DFT results

- single Ir-for-Ti substitution 4.7 Å under the terminating Si plane of C54 TiSi2(111), axis convention a < b < c: rev-vdW-DF2 (remark: the clean surface is partly reconstructed) height of Ir relative to the top atomic plane of the clean surface -4.78 Å, off-site displacement of Ir 0.09 Å, shortest Ir–Si distance 2.51 Å, Bader effective charge of Ir -1.21 e, largest atomic displacement in the host lattice 0.16 Å